H adatom on Si-terminated tetragonal MoSi2(112) at an initial F coverage of 9.7 nm⁻², supercell area of 1.24 nm²
functional: rev-vdW-DF2
remark: the surface itself rearranges; may include a further rebuilding of the surface
minimum bond length from adsorbed-species hydrogen to surface silicon: 1.57 Å

H atom adsorbed on the Ni/Si-terminated (111) surface of NiSi
functional: rev-vdW-DF2
minimum bond length from adsorbed-species hydrogen to surface silicon: 1.50 Å